| Formula | Space group | Case | Method | Remark | Result | measured |
|---|---|---|---|---|---|---|
| MgZn2As2O8 | P2_1/c | - | HSE06 hybrid DFT | - | enthalpy of formation -1.69 eV per atom | - |
| La4Sr3O9 | Cc | - | HSE06 hybrid DFT | - | computed bandgap 5.31 eV | - |
| BeY2CaO5 | P2_1/c | - | an estimate of Ce³⁺'s light (r2SCAN+U ΔSCF and a learned potential's force constants) | - | estimated Ce³⁺ Stokes shift 0.69 eV; est. emission FWHM per band (Ce³⁺ doublet, 300 K) 335 meV | - |
| CsAlSe2 | C2/c | (130) surface | r2SCAN+rVV10 | - | surface energy 0.26 J/m2 | - |
| MnFe2Ge | Fm-3m | - | r2SCAN meta-GGA | - | crystallographic density D_x 8.18 g/cm^3; energy above the lowest-energy combination of other phases 132 meV/atom; E_coh per atom 4.10 eV per atom; DOS(E_F) 0.58 per eV per atom | - |
| pyrochlore Ir2Cd2O7 | - | - | r2SCAN meta-GGA | - | crystallographic density D_x 9.24 g/cm^3; energy above the lowest-energy combination of other phases -69 meV/atom; E_coh per atom 4.32 eV per atom; DOS(E_F) 0.44 per eV per atom | - |
| β-NaFeO2-type lithium indium diselenide | - | - | r2SCAN+rVV10 | - | crystallographic density D_x 4.48 g/cm^3; energy above the lowest-energy combination of other phases -54 meV/atom; E_coh per atom 3.44 eV per atom | density 4.47 g/cm³ (orthorhombic) |
| BeCdO2 | I-42d | - | r2SCAN+rVV10, averaged at 300 K | - | avg. m_h* 2.74 mₑ | - |
| Cu3Sm3Sb4 | I-43d | H interstitial (H(i)) | a hydrogen-like model (on r2SCAN's band mass) | a hydrogen-like estimate; 4f levels left out | donor transition level below the conduction band minimum 0.00 eV; deepest defect level measured from the nearest band edge 0.00 eV | - |
| CuBa2O3 | Immm | - | r2SCAN+rVV10 | - | maximum local magnetic moment 0.41 μB; saturation magnetization 0.00 T; energetic preference for ferromagnetism over the lowest-lying alternative ordering -50 meV per magnetic atom | - |
| Nb2CaO4 | Pbcm | - | HSE06 hybrid DFT | - | magnetic moment per atom 0.00 μB/atom | - |
| Ag2ZnIn2S5 | C2221 | - | r2SCAN meta-GGA | - | crystallographic density D_x 4.74 g/cm^3; energy above the lowest-energy combination of other phases 14 meV/atom; E_coh per atom 3.32 eV per atom | - |
| BeCu7 | P4/mmm | - | r2SCAN meta-GGA | - | volume per atom 11.0 Å3/atom | - |
| Cu2GeTeSe2 | Imm2 | neutral Cu vacancy | r2SCAN meta-GGA | - | change in net magnetic moment per vacancy 0.00 μB | - |
| Hf3Sr2S8 | C2/m | (100) facet | r2SCAN meta-GGA | - | surface energy 0.34 J/m2 | - |
| TiV2C2 | Immm | interstitial Mg | r2SCAN meta-GGA | - | Mg–host binding energy for a single guest atom -3.67 eV; intercalation voltage for one added Mg atom -1.83 V; V(host + one Mg atom) − V(host) 12.8 Å3; net spin moment change of the simulation cell after inserting one magnesium atom 0.00 μB | - |
| TiCu6O8 | I422 | - | r2SCAN meta-GGA | - | crystallographic density D_x 5.01 g/cm^3; energy above the lowest-energy combination of other phases 102 meV/atom; E_coh per atom 4.56 eV per atom | - |
| CrSb3C8N8H20F24 | P1 | - | r2SCAN+rVV10 | - | incompressibility 19 GPa | - |
| MnCo7 | Fm-3m | (331) surface | r2SCAN meta-GGA | - | surface energy 2.61 J/m2 | - |
| SrNb2O6 | P21/c | - | r2SCAN meta-GGA | - | crystallographic density D_x 5.14 g/cm^3; energy above the lowest-energy combination of other phases -32 meV/atom; E_coh per atom 6.65 eV per atom | density 5.11 g/cm³ (monoclinic, 298 K) |
| Cs2SnAs2 | Ibam | - | HSE06 hybrid DFT | - | computed direct band gap 2.01 eV | - |
| Li4TeO5 | P-1 | - | r2SCAN meta-GGA | - | magnetic moment per atom 0.00 μB/atom | - |
| Ti5HfC4 | C2/m | - | r2SCAN meta-GGA | - | incompressibility 181 GPa | - |
| Ga4SnS7 | Pc | (010) surface | HSE06, as a correction to r2SCAN+rVV10 | - | IP (HSE06) 6.38 eV; depth of the HSE06 conduction band edge below the vacuum level at the most stable surface 3.07 eV | - |
| Sn2CoLa6 | Amm2 | - | r2SCAN meta-GGA | - | modulus of elasticity in shear 23 GPa; tensile modulus 59 GPa | - |
| Au3Sm3Sb4 | I-43d | - | r2SCAN+rVV10 | - | enthalpy of formation -0.99 eV per atom | - |
| Cu2InAlTe4 | I-4 | - | HSE06+D3 | - | magnetic moment per atom 0.00 μB/atom | - |
| Cu2Pd2H | P4/mmm | - | r2SCAN+rVV10 | - | enthalpy of formation -0.09 eV per atom | - |
| Ce3YAu8In4 | R-3m | - | r2SCAN meta-GGA | - | enthalpy of formation -0.74 eV per atom | - |
| In2GeSe | I-42d | - | r2SCANh | - | volume per atom 29.4 Å3/atom | - |
| Bi2GeS4 | R-3m | Li interstitial (Li(i)) | the study of a defect (r2SCAN+rVV10, against HSE06's band edges) | - | mid-gap defect formation energy in the most favourable chemical-potential limit 0.09 eV; formation energy of the interstitial with the Fermi level at midgap, referenced to the pure element -2.09 eV | - |
| GaY3O6 | Cmc2_1 | (110) facet | band alignment in G0W0 (on r2SCAN's bands) | - | IP (G0W0, most stable surface) 6.89 eV; depth of the G0W0 quasiparticle conduction band edge below the vacuum level 0.84 eV | - |